Fe3InC (space group Pm-3m), Al substituting for In, 25% Al by PBEsol => density of states within about 0.4 eV of the Fermi energy 1.004 states/eV per atom, spin polarization around the Fermi energy -38.80 %, M_tot per cell 12.53 Bohr magnetons, largest local spin magnetic moment μ_spin 1.113 Bohr magnetons
tetragonal ordered W0.25Mo0.75 (space group P4/mmm, #123), with +1.5% equibiaxial strain applied parallel to (001) by PW91 => density of states within about 0.4 eV of the Fermi energy 0.610 states/eV per atom
trigonal In3Ni2 (space group P-3m1, #164), Sn_In center (6-fold site), sublattice concentration 1/18 by LDA => density of states within about 0.4 eV of the Fermi energy 0.356 states/eV per atom
monoclinic NbSiC2 (space group Cm, #8), Sb_Si center (site 2 of 2), +1.2% biaxial strain in the (11-20) plane (indexed on the ordered cell), 25% Sb doping by PBEsol => density of states within about 0.4 eV of the Fermi energy 0.322 states/eV per atom
WMoSe2Te2 (space group Pm), I substituting for Se (site 1 of 4), 25% I by r²SCAN+rVV10 (remark: doubtful: the average over energy may be far from the value at the Fermi level itself, and can even change the other way) => density of states within about 0.4 eV of the Fermi energy 0.267 states/eV per atom
Co5Cu (space group P-62m), Ni substituting for Cu, 16.7% Ni by PBEsol => density of states within about 0.4 eV of the Fermi energy 0.887 states/eV per atom, spin polarization around the Fermi energy -58.65 %, M_tot per cell 48.45 Bohr magnetons, largest local spin magnetic moment μ_spin 1.601 Bohr magnetons
trigonal NbTiC (space group P3m1, #156), neutral v_C center, 27-atom simulation cell by PBEsol => density of states within about 0.4 eV of the Fermi energy 0.786 states/eV per atom
orthorhombic W3TaSe8 (space group Pmm2, #25), neutral v_Se center (site 3 of 4), 24-atom simulation cell by optB88-vdW (remark: doubtful) => density of states within about 0.4 eV of the Fermi energy 0.310 states/eV per atom
hexagonal MnTe (space group P63/mmc, #194) by LDA => density of states within about 0.4 eV of the Fermi energy 1.245 states/eV per atom, spin polarization around the Fermi energy -20.32 %, largest local spin magnetic moment μ_spin 1.606 Bohr magnetons [observed: MnTe (NiAs type, P63/mmc): ordered moment = 5 μB (for Mn)]
Ba2HfRuO6 (space group P4/mmm), F substituting for O (next to 2 Ru), 8.33% F by PBEsol (remark: not the ground state) => density of states within about 0.4 eV of the Fermi energy 0.310 states/eV per atom
trigonal Nb3Ta2CN4 (space group P3m1, #156) by PBEsol => density of states within about 0.4 eV of the Fermi energy 0.289 states/eV per atom
hexagonal Ni3Cu2La (space group P6/mmm, #191) by PBEsol => density of states within about 0.4 eV of the Fermi energy 0.648 states/eV per atom, E_mix (ref. LaNi5 and LaCu5, both P6/mmm) -30.26 meV atom⁻¹
TaWS3Se (space group C2/m) by PBE+D3(BJ) (remark: doubtful) => density of states within about 0.4 eV of the Fermi energy 0.439 states/eV per atom
tetragonal InBSb2 (space group P-4m2, #115), Sn_In center, sublattice concentration 1/8 by PBE => density of states within about 0.4 eV of the Fermi energy 0.188 states/eV per atom
orthorhombic Al2TaTi (space group Pmmm, #47) by r2SCAN => density of states within about 0.4 eV of the Fermi energy 0.576 states/eV per atom
tetragonal CuAu3 (space group P4/mmm, #123), In_Au center (site 1 of 2), doped at 1 in 24, biaxially strained by +1.5% in the (001) plane by WC => density of states within about 0.4 eV of the Fermi energy 0.307 states/eV per atom